Calculated properties

According to PET-OMAD-S+D3(BJ) (machine-learned potential), tetragonal AuCuGa₂Te₄ [I-42m, #121] has a Hill shear modulus of 16.87 GPa, a modulus of elasticity (Hill average) of 46.24 GPa, an elastic stiffness coefficient c11 of 72.17 GPa, an elastic stiffness coefficient c12 of 52.08 GPa, an elastic stiffness coefficient c13 of 52.96 GPa and an elastic stiffness coefficient c33 of 75.83 GPa.
According to HSE, trigonal MgCd₂S₃ [P-3m1, #164] has a calculated minimum vertical band gap of 2.520 eV.